## tetragonal strontium titanium oxide in I4/mcm, Vac_O–Vac_Ti pair, charge -1, spin 1/2, on the O site with 4 Sr and 2 Ti at a mean 2.49 Å, about C1 symmetry, nucleus: Sr with 12 O at 2.64 to 3.02 Å, 3.02 Å from the atom with the most spin
DD-PBE0 on HSE06 geometries results
remark: this charge is never the stable one; some of the distortion may be the host's own; the isotropic part lacks core polarization
isotropic ⁸⁷Sr hyperfine coupling constant: 0.61 MHz
⁸⁷Sr anisotropic hyperfine coupling b (A∥ = a + 2b): -0.23 MHz

## the gas-phase dissociative ionization e⁻ + InH(NMe2) → InH⁺ + NMe2 + 2 e⁻
r2SCAN-D4//ωB97X-D3(BJ) results
remark: not checked against measurements
thermodynamic energy threshold E_thr at 0 K: 8.97 eV

## a-In–Ga–Zn–O with cation ratio In:Ga:Zn = 10:1:1, In atom (bonded to 6 O; 3.22 Å from the defect) at interstitial H (charge -1; as a hydroxyl; nearest metals In at 2.6 Å, Ga at 2.6 Å, Ga at 2.8 Å, In at 2.8 Å and In at 3.1 Å)
LAK on r2SCAN geometries results
remark: such values missed their lab check, which had only other elements; a learned potential made the glass; it may ionize in a larger cell; metals trap two of the electrons, and in HSE06 such forms are almost never as stable as charge +1; includes a lasting rearrangement of the glass
QCC C_Q for In-115: -234 MHz

## WF6 adsorbed on hydroxylated β-Ga2O3(010), with 5.8 terminal OH and 5.8 bridging OH per nm², coverage 0.73 per nm², intact
ωB97M-V//r2SCAN+rVV10 results
remark: not checked against measurements; at best metastable, as a reacted form is lower in r2SCAN+rVV10; a bond of the surface opens
binding energy to the surface (negative if bound): -1.24 eV

## gas-phase reaction TiCl3(NMe2) → TiCl3 + NMe2
a collision-limit estimate on r2SCAN-D4//PBE0-D3(BJ) results
remark: not checked against measurements
common logarithm of an upper bound on the high-pressure-limit rate constant in s⁻¹ at 200 °C: -14.9
common logarithm of an upper bound on the high-pressure-limit rate constant in s⁻¹ at 300 °C: -9.0
common logarithm of an upper bound on the high-pressure-limit rate constant in s⁻¹ at 400 °C: -4.9

## hydroxylated wurtzite ZnO(0001), with 5.6 bridging OH per nm², after replacing 3.7 OH per nm² by Cl, reaction OH(surface) + HCl(g) → Cl(surface) + H2O(g), 1.08 nm² cell
HSE06//r2SCAN+rVV10 results
remark: not checked against measurements; the polar slab has an unscreened field
ΔE_r averaged over coverage from 0 to this value: -1.08 eV
incremental reaction energy, averaged from 1.9 per nm² up to this coverage: -0.98 eV

## gas-phase dissociative ionization e⁻ + iPr → CH3CH + CH3⁺ + 2 e⁻, parent molecule: isopropyl radical
B2GP-PLYP-D3(BJ)//ωB97X-D3(BJ) results
remark: not checked against measurements; a ground state's spin is unsure
thermodynamic energy threshold E_thr at 0 K: 13.90 eV

## gaseous CFBr⁺, doublet, cation of: bromofluoromethylene
ωB97X-D3(BJ) results
q_Hirshfeld(C): 0.33 e
q_Hirshfeld(F): 0.16 e
q_Hirshfeld(Br): 0.51 e
C Hirshfeld spin population: 0.66
F Hirshfeld spin population: 0.12
Br Hirshfeld spin population: 0.22

## low-density a-InGaZnO₄ (ρ = 4.75 g/cm³), In atom (bonded to 5 O at 2.07 to 2.23 Å), non-defective cell, melt-quench realization 5
r2SCAN with semicore states results
remark: such values missed their lab check, which had only other elements; a learned potential made the glass
QCC C_Q for In-115: 461 MHz

## bixbyite indium sesquioxide, Alᵢ
HSE06 results
d_NN(Al–O) at q = +3: 1.73 angstrom

## Si dangling bond backed by two C and one N near the nitrided SiO2/4H-SiC(11-20) interface, 0.6 Å into the 4H-SiC from interface 1, total charge 0, reaction: Si• + NH3 → Si-NH2 + H
HISS results
remark: one path at one site in one model; the bonds that change differ from those named; not checked against measurements
initial-state energy relative to the isolated neutral dangling bond and gas-phase NH₃: -0.43 eV
relative energy of the transition state (zero: separated neutral dangling bond and NH₃ gas molecule): 0.97 eV
energy of the final state with respect to the neutral dangling bond plus free NH₃: 0.50 eV

## cubic gallium monoarsenide, Asᵢ, 0 charge state, S = 1/2, symmetry close to Cs
DD-PBE0 on HSE06 geometries results
N↑ − N↓ summed over all As atoms: 0.82 electrons
N↑ − N↓ summed over all Ga atoms: 0.18 electrons